Simulation summary

## intermetallic Ba2MgBi2 in Cmc21
r2SCAN results
cell volume per atom: 40.5 Å³/atom